DFT results

iron gallium silicide (Fe3GaSi2) (P-3m1), double counting: fixed, bands: r2scan, kelvin: 600 / r²SCAN+DMFT at 600 K with a fixed double counting / resistivity change with the assumed scattering rate scaled by 0.1: 87 %
Cr2Rh2N (P4/mmm) / r²SCAN / site magnetic moment (max.): 2.23 Bohr magnetons / saturation magnetisation μ_0M_s: 0.00 T / magnitude of the spin polarisation P at the Fermi energy: 0.00 % / FM stabilisation energy against the most favourable competing order: -251 meV per magnetic atom